a-SiCN:H with 39 at.% H (modeled as Si36N22C28H54), reaction Si-N + H2S → Si-SH + H-N of one molecule with one Si-N bond, single site selected for low TS energy: bond length 1.77 Å, attacked Si bound to 2 N and 2 C, leaving N bound to 1 H and 2 Si at 116° and 118° to the breaking bond by PBE0-D3(BJ) on r2SCAN+rVV10 geometries (remark: the glass is a bond-switching model) → calculated gap of the cell at Γ (before the molecule comes) 5.49 eV, calculated gap of the cell at Γ (with the molecule beside it, before it reacts) 5.61 eV
organosilicate glass (SiCOH) with 25% of its bridges as Si-CH2-Si (Si32C16O48H32 model), reaction Si-C + HCl → Si-Cl + H-C of one molecule with one Si-C bond, scissile bond of 1.87 Å chosen to give a low-energy transition structure, attacked Si center bearing 2 O and 2 C, departing C bearing 2 H and 2 Si, angled 108°, 108° and 120° from that bond by r2SCAN+rVV10 (remark: the glass is a bond-switching model) → calculated gap of the cell at Γ (before the molecule comes) 5.35 eV, calculated gap of the cell at Γ (with the molecule beside it, before it reacts) 5.40 eV, calculated gap of the cell at Γ (at the transition state) 3.71 eV, calculated gap of the cell at Γ (in the product) 5.44 eV
amorphous AlN, reaction Al-N + NH3 → Al-NH2 + H-N of one molecule with one Al-N bond, at one 1.9 Å bond picked as typical, with the attacked Al bonded to 4 N, and the leaving N to 4 Al at angles of 112°, 116° and 121° to the bond by PBE0-D3(BJ) on r2SCAN+rVV10 geometries (remark: a learned potential made the glass) → calculated gap of the cell at Γ (before the molecule comes) 4.45 eV, calculated gap of the cell at Γ (with the molecule beside it, before it reacts) 4.40 eV
amorphous ZrO2, reaction Zr-O + HCl → Zr-Cl + H-O of one molecule with one Zr-O bond, at one 2 Å bond picked for a low transition state, with the attacked Zr bonded to 6 O, and the leaving O to 2 Zr at an angle of 146° to the bond by PBE0-D3(BJ) on r2SCAN+rVV10 geometries (remark: a learned potential made the glass) → calculated gap of the cell at Γ (before the molecule comes) 6.01 eV, calculated gap of the cell at Γ (with the molecule beside it, before it reacts) 5.90 eV